Simulation summary

## an interstitial O2 molecule in amorphous InGaZnO4 of low density (5.24 g/cm³), charge -2, as a peroxide ion, with O bonded to Ga at 1.93 Å, Zn at 2.10 Å, and O bonded to Zn at 2.02 Å, Ga at 2.06 Å
DFT (r2SCAN) results
remark: a learned potential made the glass
O–O bond length: 1.471 Å
highest harmonic wavenumber of the defect with the host atoms frozen: 888 cm^-1
mean Bader charge on those oxygen atoms: -0.72 e